Computed values

- TiHfO₄ (I4₁/amd, no. 141): PBE0 volume 12.1 Å³ per atom
- Na3HTe (Pm-3m), temperature: 300: r2SCAN lattice thermal conductivity along c at 300 K by the Boltzmann equation in r2SCAN 1.60 W/(m K)
- AlMgAsSe (R3m, no. 160): HSE06 magnetic moment 0.00 μB per atom
- Cu₇Ba₅K₇O₁₂ (Cm, no. 8): HSE06 volume 19.9 Å³ per atom
- Mo₆B₅ (Amm2, no. 38), spin-orbit: if heavy: r2SCAN logarithmic mean energy of the phonons that couple in r2SCAN, with any correction for spin-orbit coupling 28.1 meV, London penetration depth without defects in r2SCAN, with any correction for spin-orbit coupling 61 nm, coherence length without defects in r2SCAN, with any correction for spin-orbit coupling 34 nm, spread of the superconducting gap over the Fermi surface in r2SCAN, with any correction for spin-orbit coupling 37 %, product of λ and the phonons' mean square energy in r2SCAN, with any correction for spin-orbit coupling 947 meV²
- WVO₄ (P2/c, no. 13), double counting: following, bands: r2scan, kelvin: 600, wavelength: 633: r²SCAN+DMFT at 600 K with no U on the anions, paramagnetic, at long wavelengths long-wave refractive index by DMFT 2.42
- Bi₂SnCa (I-42d, no. 122): r2SCAN density 5.86 g/cm³, energy above competing phases 224 meV/atom
- Al₃LiB₈ (P6/mmm, no. 191), spin-orbit: if heavy: r2SCAN logarithmic mean energy of the phonons that couple 56.0 meV, London penetration depth without defects in r2SCAN, with any correction for spin-orbit coupling 39 nm, coherence length without defects in r2SCAN, with any correction for spin-orbit coupling 956 nm, spread of the superconducting gap over the Fermi surface in r2SCAN, with any correction for spin-orbit coupling 282 %, product of λ and the phonons' mean square energy in r2SCAN, with any correction for spin-orbit coupling 2190 meV²
- Mg2W3O8 (P63mc): r2SCAN density 8.42 g/cm³, energy above competing phases 25 meV/atom, cohesive energy 6.28 eV/atom
- Ca2GeS4 (Pnma): r²SCAN+rVV10 volume 25.0 Å³ per atom
- ZrSc₂NaO₂N₂ (R-3m, no. 166): r²SCAN+rVV10 magnetic moment 0.00 μB per atom
- K₄Sr₃BiC₄O₁₂SF₃ (Pmm2, no. 25): HSE06 with spin-orbit coupling spin splitting at the conduction edge in HSE06 2155 meV, valley splitting of the valence edge in HSE06 0.000 meV, excess of the least direct gap over the band gap with spin-orbit coupling in HSE06 0.14 eV
- AlCuSi₂P₄ (I-4, no. 82): HSE06 with spin-orbit coupling where it matters, at 300 K density-of-states mass of the electrons in HSE06 0.53 mₑ
- Ir₂VTaGe₂ (P-4m2, no. 115): r2SCAN density 12.35 g/cm³, energy above competing phases 13 meV/atom, cohesive energy 6.39 eV/atom
- LaSF (P4/nmm): HSE06 lattice thermal conductivity along a at 300 K by the Boltzmann equation in HSE06 4.19 W/(m K), lattice thermal conductivity along b at 300 K by the Boltzmann equation in HSE06 4.19 W/(m K), lattice thermal conductivity along c at 300 K by the Boltzmann equation in HSE06 3.94 W/(m K), free path beyond which half of the heat is carried at 300 K by the Boltzmann equation in HSE06 15.8 nm, mean lattice thermal conductivity with one isotope of each element at 300 K by the Boltzmann equation in HSE06 4.11 W/(m K), share of the heat-carrying phonons' scattering that is by four-phonon collisions in HSE06 at 300 K 6 %
- CaKHF₂ (Pnma, no. 62): r2SCAN density 2.33 g/cm³, energy above competing phases 22 meV/atom, cohesive energy 4.05 eV/atom
- Pr6YGa (P4/mmm): r2SCAN formation energy -0.15 eV per atom
- K₂CsP (Fm-3m, no. 225): r²SCAN+rVV10 shear modulus 11 GPa, Young's modulus 28 GPa
- ScMn₃O₆ (P-1, no. 2): HSE06 calculated band gap 1.78 eV
- NiAs-type PbPt: r2SCAN logarithmic mean energy of the phonons that couple in r2SCAN 7.4 meV, London penetration depth without defects in r2SCAN 38 nm, coherence length without defects in r2SCAN 276 nm, spread of the superconducting gap over the Fermi surface in r2SCAN 66 %, product of λ and the phonons' mean square energy 57 meV²
- Ir₂TaB₂ (Cc, no. 9): r2SCAN calculated band gap 0.00 eV
- Ti₂HgO₅(0 0 1) surface (P-1, no. 2): r2SCAN surface energy 0.60 J/m²
- FeLiNa₃H₆ (R-3c, no. 167): r²SCAN+rVV10 volume 9.9 Å³ per atom
- MnCd₃O₄ (Pmn2₁, no. 31): r²SCAN+U (remark: the magnetic order is undecided) magnetic moment 0.00 μB per atom